First-principles data

According to HISS, Ti₃Nb₃C₄N₂ (P4mm, no. 99) has a density of states within about 0.4 eV of the Fermi level of 0.272 states/eV per atom.
According to r2SCAN meta-GGA, Zr8LiPdAg2 (I4/mmm) (+3% shear strain between [100] and [001]) has a lowest optical phonon at the zone centre (negative if imaginary) of 20.87 cm⁻¹.
According to DFT-LDA, YAgS2 (P-421m) has a volume of 20.4 Å³/atom.
According to DFT (PBEsol), Zn2Si2P3Sb (C2) (remark: doubtful) has a mean electronic relative permittivity of 12.65 and a long-wavelength refractive index (mean over directions) of 3.557.